Calculated properties

According to RPBE//r2SCAN+rVV10, the reaction Si(SiH3)4(g) + H* → Si(SiH3)3* + SiH4(g) (exchange with a surface group; the two bonds swap partners) at a surface Ge atom next to Si on H-covered Si(001)-2×1 (2.36 nm² cell) (remark: not checked against measurements) has an adsorption energy of the reactant before it reacts (negative values mean binding) of 0.51 eV and an E(separated products) − E(separated reactants) of 0.22 eV.
At the hybrid DFT (HSE06) level, a nearest-neighbor Mg_Si–Ga_Si pair in 4H-silicon carbide (4H polytype, charge -1, spin 1, on the hexagonal site of Si and the quasi-cubic site of Si, about C1 symmetry, nucleus: Mg with 4 C at 2.06 to 2.16 Å, part of the defect, 2.11 Å from the atom with the most spin) (remark: the ground state is unsure; the isotropic part lacks core polarization) shows a principal value of A(²⁵Mg) with the lowest magnitude of 2.89 MHz, a magnesium-25 hyperfine interaction along the principal axis of second-strongest coupling of 3.93 MHz and a largest-magnitude principal value of the ²⁵Mg hyperfine tensor of 8.89 MHz.
According to hybrid DFT (HSE06), a nearest-neighbor P_Si–Hf_Si pair in beta-silicon nitride (charge 0, spin 1/2, about C1 symmetry, nucleus: Hf with 5 N at 1.99 to 2.71 Å, part of the defect and with the most spin) (remark: hardly checked against measurements for such a metal; this charge is never the stable one; the orbital term is left out, and may be large; the isotropic part lacks core polarization) has a smallest-magnitude principal value of the ¹⁷⁷Hf hyperfine tensor of 34.2 MHz, a ¹⁷⁷Hf principal hyperfine coupling constant (middle by magnitude) of 38.6 MHz and a ¹⁷⁷Hf A-tensor eigenvalue of largest magnitude of 85.4 MHz.
At the DFT (r2SCAN) level, a Cᵢ center in VSi₂ (vanadium disilicide) (P6₂22) (lowest-energy site, C coordinated by 4 Si and 4 V) shows a q_Bader(C) of -2.65 e and a volume of the C atom's Bader basin of 13.0 Å3.
According to r2SCAN+rVV10//rev-vdW-DF2, release of N,N'-dimethylacetamidinate from adsorbed Al(Me-amd)(C₂H₅) as Me-amd*, leaving Al(C₂H₅)*, on Al/Ru-terminated RuAl(110) (Me-amd: N,N'-dimethylacetamidinate) (remark: the same calculation in rev-vdW-DF2 missed its lab check; the slab's lower magnetic state isn't used) has an activation energy (Ea) relative to the adsorbed reactant state of 0.32 eV.
According to PBEsol ΔSCF on r2SCAN+rVV10 geometries, an In atom (bonded to 3 C, and to O of the surface) of intact adsorbed InMe3 on bare m-HfO₂(001) surface (adsorbate coverage of 0.95 per nm²) (remark: not checked against measurements; the surface is metastable, as it has a lower form) has a core-level shift (CLS) of In 3d5/2 relative to indium coordinated by 3 C in a free trimethylindium molecule of -0.38 eV.
According to ωB97X-D3(BJ), the transition state for the gas-phase ligand-exchange reaction WOF₄ + BCl₃ → WOClF₃ + BCl₂F (step 1 of 2 along the singlet reaction coordinate) has an imaginary frequency magnitude of 220 1/cm and a sum of Hirshfeld atomic charges Σq over the fragment from reactant 1 of 0.06 e.
At the r2SCAN+rVV10 level, a supported Pd_2 cluster on Mo(110) with a half-monolayer (2×1) adlayer of O in 3-fold hollows (minimum-energy geometry found, adsorbate–surface reaction allowed) (remark: may include a change of the surface itself; it reacts with the surface, and a lower structure may well be missing) shows a shortest Pd-Pd distance in the cluster of 2.94 Å, a minimum distance to surface Mo atoms of 2.49 Å, a Bader charge transfer from the cluster to the support (positive when the cluster loses electrons) of -0.81 e, a total Hirshfeld spin moment of the cluster of 0.0 μB and a metal–support adhesion energy of the whole cluster, with the free cluster held in its adsorbed shape (positive if bound) of 7.33 eV.
According to r2SCAN + T-matrix and Boltzmann transport, a Co_Ga center in zincblende gallium antimonide (F4̄3m) (charge state -1, 3 unpaired electrons, free-carrier scattering neglected, defect concentration 1 × 10²⁰ cm⁻³) (remark: this method missed its lab check on dopants that give free carriers; the defect's scattering is probably a little low; leaves out scattering by the defect's spin or reorientation) has a lattice thermal conductivity at 300 K with defect scattering from force-constant changes only of 29.7 W/m-K.
According to rev-vdW-DF2, SiH₃SiH₂SiH₂(ads) on CoSi₂(110) with Co/Si termination (remark: a bond is so stretched that an adsorbate may be little more than its pieces; some starts fell apart, so it may be short-lived) has a sum of net atomic Bader charges over the adsorbate of -0.02 e, a ΔΦ upon adsorption (1 adsorbate per 1.21 nm²) of -0.11 eV and a maximum harmonic vibrational wavenumber of the adsorbate of 2118 1/cm.
At the TASK level, interstitial H near the interface of amorphous HfO2 on monolayer WSe2 (0.4 Å into the monolayer WSe2 from interface 2, bonded to 1 O at charge +1, bonded to 1 Hf at charge -1) (remark: one site in one model; shallow levels aren't counted; its depth differs with its charge) shows a charge state of lowest formation energy for EF from Ev to Ec of monolayer WSe₂ of 1 e.
At the harmonic transition-state theory on optB88-vdW//rev-vdW-DF2 level, the reaction SiH2I2* → SiH2I* + I* on Si-terminated PtSi(011) (axes b < a < c) precovered with 3.8 CH3 per nm² (cell cross-section 1.58 nm^2) (remark: the same calculation in rev-vdW-DF2 missed its lab check on clean surfaces' barriers) shows a log10 of the rate constant of the forward reaction in s⁻¹ at 200 °C of 10.8, a log10 of the rate constant of the forward reaction in s⁻¹ at 300 °C of 11.1, a log10 of the rate constant of the forward reaction in s⁻¹ at 400 °C of 11.3, a 300 °C reverse rate constant per site at unit coverages, log10(k/s⁻¹) of -2.1 and a common logarithm of the reaction probability per surface collision from the gas phase at 300 °C, layer blocking not included of -0.2.
At the RPBE//r2SCAN+rVV10 level, a neutral Sn atom on In's site in clean InN(0001)-2×2 with In adatoms (1.30 nm² cell) (remark: r2SCAN+rVV10 missed its lab check; the polar slab has an unscreened field) shows a segregation energy to the adatom position, referenced to the fifth layer (negative if favorable) of -0.15 eV, a segregation energy E(adatom-bearing top-layer site) − E(atomic layer 5) of -0.49 eV and a fifth-to-third atomic layer segregation energy ΔE_seg (negative when energetically favored) of -0.16 eV.
At the hybrid DFT (HSE06) level, a nearest-neighbor Sn_Ga–As_Ga pair in zincblende gallium(III) arsenide (charge 0, spin 1/2, about Cs symmetry, nucleus: As with 3 Ga at 2.44 to 2.45 Å and 1 As at 2.51 Å, 2.51 Å from the atom with the most spin) (remark: the isotropic part lacks core polarization; in a test radical the isotropic part was over 25% off the all-electron value) shows a Fermi contact hyperfine constant of ⁷⁵As of 101 MHz and a ⁷⁵As anisotropic hyperfine constant b (A∥ = a + 2b) of 33.4 MHz.
According to hybrid DFT (HSE06), a Mnᵢ center in hexagonal lanthana (remark: a lower state may be missing; this method missed its lab check on levels) has a zero-phonon line for electron capture in charge state +3 of 3.34 eV, a Franck-Condon shift dFC for capture of an electron by a center of charge +3 of 1.91 eV, a mean phonon energy Eph for capture of an electron by the +3 charge state of 58 meV, a lower limit of the Huang-Rhys parameter for electron capture at q = +3 of 33.0, a classical electron capture barrier ΔEb (initial charge +3) of 0.27 eV and a photoluminescence peak energy for radiative recombination of a conduction-band electron with the defect in charge state +3 of 1.43 eV.
At the rev-vdW-DF2 with spin-orbit coupling level, an antiparallel bilayer of MgCl2 on SnS2 in AbC AcB stacking (sites lettered from the bottom, anions in capitals, strained to a common lattice) (remark: not checked against measurements) shows an E_VBM − E_vac(top) at 0.28 of the way from Γ to M of -6.806 eV, a layer-resolved VBM weight (layer 1, numbered bottom to top) of 100 %, a layer-resolved VBM weight (layer 2, numbered bottom to top) of 0.00 %, a conduction band minimum at M relative to the top vacuum level of -5.318 eV, a CBM weight on layer 1 from the bottom of 99 % and a CBM weight on layer 2 from the bottom of 1 %.